DFT results

When La5Se7 in C2/m is calculated with r2SCAN+rVV10, the ω_p is 1.75 eV, the root mean square (RMS) electron velocity on the Fermi surface is 4.72 ×10⁵ m/s, the interconnect figure of merit ρλ is 77.0 ×10⁻¹⁶ Ω m², the min. plasma freq. is 0.84 eV, the maximum plasma frequency is 2.62 eV and the product of resistivity and electron mean free path along the most favourable axis is 36.0 ×10⁻¹⁶ Ω m².
We ran r2SCAN with spin–orbit coupling on monoclinic Pb₃Cd₂O₈ in C2/m and found that its valence-band spin splitting Δ_v is 0.00 meV, its valence-band linear Rashba/Dresselhaus spin-splitting coefficient is 0.00 eV Å, its conduction band spin-splitting energy is 0.00 meV and its conduction-band spin-splitting coefficient α is 0.00 eV Å.
When SrNiIrZn in R3m is calculated with r2SCAN meta-GGA, the modulus of elasticity in shear is 32.1 GPa, the Young's modulus (Y) is 85.3 GPa, the Poisson's ratio ν is 0.33, the calculated density is 8.29 g/cm³, the bulk modulus is 77.0 GPa and the elastic anisotropy index Aᵁ is 4.1.
We ran r2SCAN shifted to the HSE06 gap on rhombohedral CuNbF₆ in R3̄ and found that its zero-frequency electronic refractive index is 2.15, its electronic dielectric constant is 4.62, its real refractive index (589 nm) is 3.92, its long-wavelength Δn is 0.119, its birefringence at 589 nm is 1.609 and its direct absorption edge (α = 1 μm⁻¹) is 1.96 eV.
We ran r2SCAN meta-GGA on monoclinic Ca₄NiCu in C2/c and found that its absolute value of the nuclear quadrupole coupling constant of copper is 9.28 MHz and its frequency of the uppermost Cu NQR line is 4.65 MHz.
We ran r2SCAN+U on trigonal BaZnMnF₆ in P312 and found that its hole effective density of states (Nv) at 300 K is 1.6e+21 cm⁻³, its ΔE to next VB (same spin) is 0.00 eV and its energy offset to the valence-band maximum of the other spin channel is 2.08 eV.
When LiInHfBr6 in P-31c is calculated with r2SCAN+rVV10, the frequency of the uppermost Br NQR line is 57.6 MHz.
When triclinic C₂₂H₃₆CdN₆O₁₀S₄ in P1̄ is calculated with r2SCAN+rVV10, the 2p-projected electron count per C site in the occupied bands is 2.7, the centre of gravity of the occupied C 2p states with respect to the top of the valence band is -5.63 eV, the 2p-projected electron count per O site in the occupied bands is 4.5, the centre of gravity of the occupied O 2p states with respect to the top of the valence band is -3.54 eV, the 3p-projected electron count per S site in the occupied bands is 4.4 and the centre of gravity of the occupied S 3p states with respect to the top of the valence band is -1.67 eV.